BaCd$_{11}$ (#141) was studied in DFT-PBEsol (remark: doubtful: the average over energy may be far from the value at the Fermi level itself, and can even change the other way), where its density of states within about 0.4 eV of the Fermi level equals 0.254 states/eV per atom.